{"compound": "amorphous In-Ga-Zn oxide (In:Ga:Zn = 1:2:1)", "system": "O atom (bonded to 2 In and 1 Ga; 3.83 Å from the defect) at an O vacancy holding one H (charge +1; as H on metal; the missing O was bonded to 1 In and 2 Ga; nearest metals Ga at 1.9 Å, In at 2.1 Å, Ga at 2.4 Å, Zn at 2.8 Å and In at 3.6 Å)", "method": "LAK on r2SCAN geometries", "remark": "such values missed their lab check; a learned potential made the glass", "¹⁷O quadrupole coupling C_Q (eQV_zz/h) [MHz]": 4.68}
{"compound": "a-In–Ga–Zn–O with cation ratio In:Ga:Zn = 3:2:1", "system": "O atom (neighbours Ga at 1.80 Å (which has 4 O), In at 2.04 Å (5 O), In at 2.13 Å (4 O); 2.54 Å from the defect) at interstitial H (charge -1; as H on metal; nearest metals Zn at 1.8 Å, In at 1.9 Å, Ga at 2.6 Å, Ga at 3.0 Å and In at 3.0 Å)", "method": "HSE06 on r2SCAN geometries", "remark": "such values missed their lab check; a learned potential made the glass; usually not the lowest form at this charge", "¹⁷O quadrupole coupling C_Q (eQV_zz/h) [MHz]": 4.97, "EFG tensor asymmetry": 0.38}
{"compound": "amorphous In-Zn-O with In:Zn = 1:3", "system": "O atom (bonded to 1 In and 3 Zn; 2.76 Å from the defect) at two interstitial H from a split H2 (charge 0; as one H on metal and a hydroxyl; the metals nearest to either H are Zn at 1.6 Å, Zn at 1.7 Å, Zn at 2.5 Å, Zn at 2.5 Å and In at 2.7 Å)", "method": "r2SCAN meta-GGA", "remark": "such values missed their lab check; a learned potential made the glass; includes a lasting rearrangement of the glass", "¹⁷O quadrupole coupling C_Q (eQV_zz/h) [MHz]": 3.51, "EFG tensor asymmetry": 0.38}
{"compound": "amorphous In-Zn oxide (In:Zn = 5:1)", "system": "O atom (bonded to 4 In at 2.07 to 2.55 Å), defect-free, quenched sample 3", "method": "r2SCAN with semicore states", "remark": "such values missed their lab check; a learned potential made the glass", "¹⁷O quadrupole coupling C_Q (eQV_zz/h) [MHz]": 3.53}
{"compound": "a-In–Ga–Zn–O with cation ratio In:Ga:Zn = 2:3:1", "system": "O atom (bonded to 2 In and 2 Ga; to 1 In and 2 Ga without the defect; 3.42 Å from the defect) at an O vacancy (charge 0; the missing O was bonded to 2 Ga and 1 Zn; nearest metals Ga at 0.9 Å, Ga at 2.0 Å, Zn at 2.2 Å, Zn at 2.9 Å and Ga at 3.2 Å)", "method": "HSE06 on r2SCAN geometries", "remark": "such values missed their lab check; a learned potential made the glass; includes a lasting rearrangement of the glass; the sign means little, as η is near 1", "¹⁷O quadrupole coupling C_Q (eQV_zz/h) [MHz]": -2.43}
{"compound": "amorphous In-Ga-O with In:Ga = 3:1", "system": "O atom (bonded to 3 In; 3.63 Å from the defect) at an O vacancy holding one H (charge +1; as H on metal; the missing O was bonded to 3 In and 1 Ga; nearest metals In at 2.1 Å, Ga at 2.2 Å, In at 2.2 Å, In at 2.5 Å and In at 3.4 Å)", "method": "r2SCAN meta-GGA", "remark": "such values missed their lab check; a learned potential made the glass", "¹⁷O quadrupole coupling C_Q (eQV_zz/h) [MHz]": 4.55, "EFG tensor asymmetry": 0.52}
{"compound": "a-In–Ga–Zn–O with cation ratio In:Ga:Zn = 2:1:2", "system": "O atom (bonded to 1 In and 3 Zn; 3.07 Å from the defect) at interstitial H (charge -1; as a hydroxyl; nearest metals Zn at 2.6 Å, In at 2.6 Å, In at 2.9 Å, In at 2.9 Å and In at 3.0 Å)", "method": "LAK on r2SCAN geometries", "remark": "such values missed their lab check; a learned potential made the glass; it may ionize in a larger cell; metals trap two of the electrons, and in HSE06 such forms are almost never as stable as charge +1", "¹⁷O quadrupole coupling C_Q (eQV_zz/h) [MHz]": -2.77}
{"compound": "amorphous Ga-Zn-O with Ga:Zn = 1:1", "system": "O atom (bonded to 2 Ga and 1 Zn; 3.72 Å from the defect) at interstitial H (charge +1; as a hydroxyl; nearest metals Ga at 2.4 Å, Zn at 2.6 Å, Ga at 2.7 Å, Zn at 2.9 Å and Ga at 3.1 Å)", "method": "HSE06 on r2SCAN geometries", "remark": "such values missed their lab check; a learned potential made the glass", "¹⁷O quadrupole coupling C_Q (eQV_zz/h) [MHz]": 5.21}
{"compound": "amorphous In-Zn-O with In:Zn = 2:1", "system": "O atom (bonded to 2 In and 2 Zn at 1.93 to 2.24 Å), defect-free, melt-quenched sample 6", "method": "r2SCAN with semicore states", "remark": "such values missed their lab check; a learned potential made the glass", "¹⁷O quadrupole coupling C_Q (eQV_zz/h) [MHz]": 3.78}
{"compound": "a-In–Ga–Zn–O with cation ratio In:Ga:Zn = 1:1:2", "system": "O atom (bonded to 2 Ga at 1.79 to 1.80 Å), defect-free, melt-quenched sample 7", "method": "LAK on r2SCAN geometries", "remark": "such values missed their lab check; a learned potential made the glass; the sign means little, as η is near 1", "¹⁷O quadrupole coupling C_Q (eQV_zz/h) [MHz]": 4.12}
{"compound": "amorphous In-Ga-O with In:Ga = 1:5", "system": "O atom (bonded to 3 Ga at 1.84 to 1.95 Å) (the lower in coupling of 2 such), defect-free, melt-quenched sample 7", "method": "r2SCAN with semicore states", "remark": "such values missed their lab check; a learned potential made the glass", "¹⁷O quadrupole coupling C_Q (eQV_zz/h) [MHz]": 5.16}
{"compound": "amorphous Ga-Zn-O with Ga:Zn = 2:1", "system": "O atom (bonded to 2 Ga; 2.51 Å from the defect) at interstitial H (charge -1; as H on metal; nearest metals Ga at 1.6 Å, Ga at 2.5 Å, Ga at 2.9 Å, Ga at 3.0 Å and Ga at 3.2 Å)", "method": "LAK on r2SCAN geometries", "remark": "such values missed their lab check; a learned potential made the glass; usually not the lowest form at this charge", "¹⁷O quadrupole coupling C_Q (eQV_zz/h) [MHz]": -4.95}
{"compound": "amorphous Ga2O3", "system": "O atom (bonded to 3 Ga; 2.92 Å from the defect) at an O vacancy (charge 0; the missing O was bonded to 4 Ga; nearest metals Ga at 2.0 Å, Ga at 2.1 Å, Ga at 2.3 Å, Ga at 2.3 Å and Ga at 3.1 Å)", "method": "LAK on r2SCAN geometries", "remark": "such values missed their lab check; a learned potential made the glass", "¹⁷O quadrupole coupling C_Q (eQV_zz/h) [MHz]": 5.44}
{"compound": "amorphous Ga-Zn-O with Ga:Zn = 1:2", "system": "O atom (bonded to 1 Ga and 2 Zn; to 2 Ga and 2 Zn without the defect; 3.14 Å from the defect) at interstitial H (charge -1; as a hydroxyl; nearest metals Zn at 2.4 Å, Zn at 2.5 Å, Zn at 2.6 Å, Zn at 2.6 Å and Ga at 3.2 Å)", "method": "HSE06 on r2SCAN geometries", "remark": "such values missed their lab check; a learned potential made the glass; metals trap two of the electrons, and in HSE06 such forms are almost never as stable as charge +1; includes a lasting rearrangement of the glass", "¹⁷O quadrupole coupling C_Q (eQV_zz/h) [MHz]": 4.64}
{"compound": "a-InGaZnO4 cooled at a rate of 3 × 10¹² K/s", "system": "O atom (bonded to 1 In, 1 Ga and 1 Zn; 2.60 Å from the defect) at an O vacancy holding two H (charge 0; as two H on metals; the missing O was bonded to 2 In and 2 Zn; nearest metals In at 2.0 Å, Zn at 2.0 Å, Zn at 2.2 Å, In at 2.7 Å and Ga at 3.3 Å)", "method": "HSE06 on r2SCAN geometries", "remark": "such values missed their lab check; a learned potential made the glass", "¹⁷O quadrupole coupling C_Q (eQV_zz/h) [MHz]": 4.81}
{"compound": "a-In–Ga–Zn–O with cation ratio In:Ga:Zn = 2:1:1", "system": "O atom (bonded to 1 In, 1 Ga and 1 Zn; 3.13 Å from the defect) at an O vacancy with one H 3.4 Å away (charge -1; as H on metal; the missing O was bonded to 3 In and 1 Zn; the metals nearest to the vacant site are Ga at 1.6 Å, In at 1.7 Å, In at 2.4 Å, Zn at 3.0 Å and In at 3.6 Å)", "method": "r2SCAN meta-GGA", "remark": "such values missed their lab check; a learned potential made the glass; metals trap two of the electrons, and in HSE06 such forms are almost never as stable as charge +1", "¹⁷O quadrupole coupling C_Q (eQV_zz/h) [MHz]": 4.60, "EFG tensor asymmetry": 0.51}
{"compound": "a-In–Ga–Zn–O with cation ratio In:Ga:Zn = 3:1:1", "system": "O atom (bonded to 3 In and 1 Zn; 3.61 Å from the defect) at interstitial H (charge -1; as a hydroxyl; nearest metals Zn at 2.4 Å, In at 2.6 Å, Ga at 2.6 Å, In at 2.7 Å and In at 2.9 Å)", "method": "LAK on r2SCAN geometries", "remark": "such values missed their lab check; a learned potential made the glass; metals trap two of the electrons, and in HSE06 such forms are almost never as stable as charge +1; includes a lasting rearrangement of the glass", "¹⁷O quadrupole coupling C_Q (eQV_zz/h) [MHz]": 1.41}
{"compound": "amorphous In-Ga-O with In:Ga = 2:1", "system": "O atom (bonded to 3 In and 1 Ga at 1.86 to 2.32 Å), defect-free, melt-quenched sample 7", "method": "r2SCAN with semicore states", "remark": "such values missed their lab check; a learned potential made the glass", "¹⁷O quadrupole coupling C_Q (eQV_zz/h) [MHz]": 3.14}
{"compound": "a-In–Ga–Zn–O with cation ratio In:Ga:Zn = 5:1:3", "system": "O atom (bonded to 3 In and 1 Zn at 1.91 to 2.38 Å), defect-free, melt-quenched sample 5", "method": "r2SCAN with semicore states", "remark": "such values missed their lab check; a learned potential made the glass", "¹⁷O quadrupole coupling C_Q (eQV_zz/h) [MHz]": 1.84}
{"compound": "amorphous In-Ga-O with In:Ga = 1:2", "system": "O atom (bonded to 3 Ga; 2.89 Å from the defect) at an O vacancy holding one H (charge -1; as H on metal; the missing O was bonded to 3 Ga; nearest metals Ga at 1.6 Å, In at 2.2 Å, Ga at 2.3 Å, Ga at 2.9 Å and Ga at 3.4 Å)", "method": "LAK on r2SCAN geometries", "remark": "such values missed their lab check; a learned potential made the glass; metals trap two of the electrons, and in HSE06 such forms are almost never as stable as charge +1", "¹⁷O quadrupole coupling C_Q (eQV_zz/h) [MHz]": 4.97}
{"compound": "a-In–Ga–Zn–O with cation ratio In:Ga:Zn = 1:4:1", "system": "O atom (bonded to 2 Ga and 1 Zn; 3.98 Å from the defect) at an O vacancy (charge 0; the missing O was bonded to 1 In and 2 Ga; nearest metals Ga at 1.3 Å, In at 1.9 Å, Ga at 2.0 Å, Zn at 3.3 Å and Ga at 3.4 Å)", "method": "LAK on r2SCAN geometries", "remark": "such values missed their lab check; a learned potential made the glass", "¹⁷O quadrupole coupling C_Q (eQV_zz/h) [MHz]": 5.32}
{"compound": "amorphous In-Zn oxide (In:Zn = 1:1)", "system": "O atom (bonded to 1 In and 2 Zn; 3.74 Å from the defect) at an O vacancy (charge 0; the missing O was bonded to 1 In and 2 Zn; nearest metals Zn at 1.4 Å, Zn at 1.7 Å, In at 1.9 Å, Zn at 3.4 Å and Zn at 3.5 Å)", "method": "r2SCAN meta-GGA", "remark": "such values missed their lab check; a learned potential made the glass", "¹⁷O quadrupole coupling C_Q (eQV_zz/h) [MHz]": 4.83, "EFG tensor asymmetry": 0.21}
{"compound": "amorphous In2O3", "system": "O atom (bonded to 4 In at 2.09 to 2.38 Å), defect-free, melt-quenched sample 6", "method": "LAK on r2SCAN geometries", "remark": "such values missed their lab check; a learned potential made the glass", "¹⁷O quadrupole coupling C_Q (eQV_zz/h) [MHz]": 2.55}
{"compound": "a-In–Ga–Zn–O with cation ratio In:Ga:Zn = 5:1:6", "system": "O atom (bonded to 2 In, 1 Ga and 1 Zn at 1.86 to 2.48 Å), defect-free, melt-quenched sample 7", "method": "LAK on r2SCAN geometries", "remark": "such values missed their lab check; a learned potential made the glass", "¹⁷O quadrupole coupling C_Q (eQV_zz/h) [MHz]": 2.65}